{"formula": "Mn2Fe3", "sg": "C2/c", "case": "(20-1) surface", "xc": "DFT-r2SCAN", "surface energy [J m⁻²]": 1.98}
{"formula": "SiBCP", "sg": "P3m1", "case": "(11-20) surface", "xc": "r²SCAN+rVV10", "ionization potential (IP) [eV]": 5.52}
{"formula": "In₂CoS₄", "sg": "Fd3̄m", "xc": "r²SCAN+rVV10", "D_calc [g/cc]": 4.73, "decomposition energy ΔE_d (compound minus competing phases) [meV atom⁻¹]": 11, "cohesive energy per atom [eV/atom]": 3.91, "experiment": "density 4.62 g/cm³ (spinel, 298 K)"}
{"formula": "Al₂₈SiC₂₀", "sg": "C2/m", "xc": "DFT-r2SCAN", "enthalpy of formation [eV/atom]": -0.18}
{"formula": "Bi₃Sr", "sg": "Pm3̄m", "xc": "r²SCAN+rVV10, harmonic", "min ω_opt(Γ) (r2SCAN, < 0 if imaginary) [1/cm]": 58, "highest Γ-point phonon frequency without LO-TO splitting (r2SCAN) [1/cm]": 120, "DFT (r2SCAN) frequency of the lowest-lying period-doubling lattice mode (imaginary taken as negative) [1/cm]": 13, "softest unstable phonon frequency calculated with the r2SCAN functional (negative, or 0 if there is none) [1/cm]": 0, "highest r2SCAN phonon frequency [1/cm]": 120, "r2SCAN phonon frequency averaged over all modes [1/cm]": 63}
{"formula": "Na2Ca3Al2F14", "sg": "I213", "xc": "DFT-r2SCAN", "D_calc [g/cc]": 3.04, "decomposition energy ΔE_d (compound minus competing phases) [meV atom⁻¹]": 0, "cohesive energy per atom [eV/atom]": 5.22, "experiment": "density 2.974 g/cm³ (verneite, from unit cell and empirical formula of natural sample, X-ray density)"}
{"formula": "Mn₂Zn₁₃Hg₁₆Li₄Se₃₂", "sg": "Cmm2", "case": "hydrogen at an interstitial site", "xc": "r²SCAN+rVV10", "binding energy E_b of one inserted H atom [eV]": -0.51, "effective volume of one added hydrogen atom [Å³]": -7.8, "H-induced change in net cell magnetic moment (one atom added) [μ_B]": 0.00}
{"formula": "LaP₃N₆(100) surface", "sg": "Pa3̄", "xc": "DFT-r2SCAN", "surface energy [J m⁻²]": 1.44}
{"formula": "Ga₄Mg₅Li₂Te₁₂", "sg": "P1", "xc": "DFT-r2SCAN", "D_calc [g/cc]": 4.12, "decomposition energy ΔE_d (compound minus competing phases) [meV atom⁻¹]": 48, "cohesive energy per atom [eV/atom]": 2.95}
{"formula": "LaAl4", "sg": "I4/mmm", "xc": "DFT-r2SCAN", "charge-current spin polarization P_j (majority spin positive) [%]": 0.00, "minimum directional plasma frequency [eV]": 4.89, "largest plasma energy ħω_p along any direction [eV]": 5.29, "electron mean free path–resistivity product λρ_0 [10⁻¹⁶ Ω m²]": 13.6, "ρλ along the best axis [10⁻¹⁶ Ω m²]": 11.3, "ρ_0λ along the worst transport axis [10⁻¹⁶ Ω m²]": 15.2}
{"formula": "La₂NaNS₂", "sg": "P3̄m1", "xc": "DD-r²SCANH with spin-orbit coupling", "E_g^dir − E_g (DD-r2SCANH) [eV]": 0.09}
{"formula": "CaSn2N2", "sg": "R-3m", "case": "(0001) surface", "xc": "r²SCAN+rVV10", "ionization potential (IP) [eV]": 5.74}